DFT results

MgMnPd14 (P4/mmm); r²SCAN; density of states at the Fermi level 1.01 per eV per atom
AsLa4N2Sb2 (C2/m, No. 12); r²SCAN+rVV10; density of states at the Fermi level 0.34 per eV per atom